First-principles data

orthorhombic HAlO2 [Pmmn]; r²SCAN+D3(BJ) (remark: doubtful: it includes the strain energy of another functional's geometry); ΔE relative to Pnma 53.24 meV atom⁻¹
anatase TiO2 [I41/amd]; PBEsol; ΔE relative to Pnma -54.62 meV atom⁻¹
CrB-type zirconium monosilicide; rSCAN (remark: doubtful: it includes the strain energy of another functional's geometry); ΔE relative to Pnma 1.23 meV atom⁻¹
NiSi [P63/mmc]; GFN1-xTB (tight binding); ΔE relative to Pnma 76.35 meV atom⁻¹
calcite CaCO3 [R-3c]; r2SCAN; ΔE relative to Pnma -12.71 meV atom⁻¹
hexagonal platinum silicide [P6_3mc]; PW91 (remark: doubtful: it includes the strain energy of another functional's geometry); ΔE relative to Pnma 268.0 meV atom⁻¹
monoclinic Al2SiO5 [C2/c]; rigid-ion Morse (force field); ΔE relative to Pnma 69.42 meV atom⁻¹
tetragonal cesium lead iodide [I4/mcm]; PBEsol; ΔE relative to Pnma 23.59 meV atom⁻¹
cubic bismuth trifluoride [Fm-3m], starting from the Fm-3m structure; PBEsol; ΔE relative to Pnma 223.7 meV atom⁻¹
SbOF [P21/c]; PBEsol (remark: doubtful: it includes the strain energy of another functional's geometry); ΔE relative to Pnma 43.44 meV atom⁻¹
tetragonal calcium hydride [P4_2/mnm]; PBE; ΔE relative to Pnma 110.9 meV atom⁻¹
HgO [P3221]; PBE+D3(BJ); ΔE relative to Pnma 1.72 meV atom⁻¹
hexagonal tin selenide [P6_3/mmc]; LDA (remark: doubtful: it includes the strain energy of another functional's geometry); ΔE relative to Pnma 64.53 meV atom⁻¹
monoclinic zirconia [C2/m]; PBEsol (remark: doubtful: it includes the strain energy of another functional's geometry); ΔE relative to Pnma -114.2 meV atom⁻¹
tetragonal cesium lead bromide [I4/mcm]; PBE+D3 (remark: doubtful: it includes the strain energy of another functional's geometry); ΔE relative to Pnma 5.85 meV atom⁻¹
cubic chromium phosphide [F-43m]; MACE-MPA-0 (machine-learned potential); ΔE relative to Pnma 617.4 meV atom⁻¹
orthorhombic manganese selenate [Cmcm]; r²SCAN+rVV10 (remark: doubtful: it includes the strain energy of another functional's geometry); ΔE relative to Pnma -2.77 meV atom⁻¹
Mg2SiO4 [Pbam]; PBEsol; ΔE relative to Pnma 121.1 meV atom⁻¹
hexagonal iridium disulfide [P6_3/mmc]; rev-vdW-DF2 (remark: doubtful: it includes the strain energy of another functional's geometry); ΔE relative to Pnma 540.6 meV atom⁻¹
NiGe [F-43m]; PBE (remark: doubtful: it includes the strain energy of another functional's geometry); ΔE relative to Pnma 584.6 meV atom⁻¹
monoclinic antimony telluride [C2/c]; SevenNet-l3i5 (machine-learned potential) (remark: doubtful: it includes the strain energy of another functional's geometry); ΔE relative to Pnma 85.80 meV atom⁻¹
tetragonal calcium fluoride [P4/mmm]; r2SCAN; ΔE relative to Pnma 213.4 meV atom⁻¹
ε-molybdenum trioxide; r2SCAN (remark: doubtful: it includes the strain energy of another functional's geometry); ΔE relative to Pnma 0.05 meV atom⁻¹
hexagonal manganese arsenide [P6_3/mmc], input structure in space group P63/mmc; PBE (remark: doubtful: it includes the strain energy of another functional's geometry); ΔE relative to Pnma 44.37 meV atom⁻¹
LiNbO3-type lithium tantalate; MACE-MPA-0 (machine-learned potential); ΔE relative to Pnma -112.6 meV atom⁻¹
tetragonal strontium hafnate; PET-MAD-S 1.6+D3(BJ) (machine-learned potential); ΔE relative to Pnma 8.52 meV atom⁻¹
tetragonal iron monoboride [I4_1/amd]; PET-OMat-S (machine-learned potential); ΔE relative to Pnma -8.42 meV atom⁻¹